When a substrate-free Hf0.5Zr0.5O2 film 6 cation layers thick, cut parallel to the (101) plane of the tetragonal P42/nmc crystal (indexed on a 3.6 × 3.6 × 5.2 Å cell, Hf and Zr in alternate planes, bare, doped with 1 N for O and 1 F for O per 45 Å² cell, dopants in the middle layers) is calculated with r2SCAN+rVV10 (remark: not checked against measurements; the doped film is only metastable), the energy of solution of N from HF and NH3, releasing H2O is 1.959 eV per N and the unsigned change in vacuum-level step relative to the undoped film is 0.14 eV.
We ran PBEsol on r2SCAN+rVV10 geometries on a substrate-free HfO2 film 6 cation layers thick, cut parallel to the (101) plane of the tetragonal P42/nmc crystal (indexed on a 3.6 × 3.6 × 5.2 Å cell, with 2 H2O taken up on each face, doped with 2 N for O and 1 O vacancy per 45 Å² cell, dopants in the outermost cation layer at the face with the lower vacuum level before doping) (remark: not checked against measurements; the doped film is only metastable) and found that its N dopant formation energy with NH3 as the source and H2O as the sink is 1.392 eV per N.